Computed values

Cu2SiTe3 in Fdd2, (010) slab, 18.7 Å slab; HSE06; ionization potential 5.30 eV
KCaAs in P4/nmm, (100) slab, 7.6 Å slab; r²SCAN; ionization potential 3.56 eV
ordered Sc0.5Ga0.5N in Cm, (010) slab, 6.7 Å slab; r²SCAN; ionization potential 4.40 eV
RbLiSnCl6 in P312, (11-20) slab, 6.5 Å slab; r2SCAN+D3(BJ); ionization potential 7.76 eV
ordered ZnS0.4Se0.2Te0.4 in I-4m2, (100) slab, 4.0 Å slab; r2SCAN+rVV10; ionization potential 5.28 eV
BaAg2SiSe2Te2 in C2, (100) slab, 14.7 Å slab; PBEsol (remark: doubtful: the cells may differ in a second way, such as a distortion that only some of them made, so their differences needn't come from the stated change); ionization potential 4.80 eV
GeBiSbTe4, nanosheet; PBEsol; ionization potential 4.97 eV
cubic barium calcium tungstate, (110) slab, 11.8 Å slab; HSE06; ionization potential 6.00 eV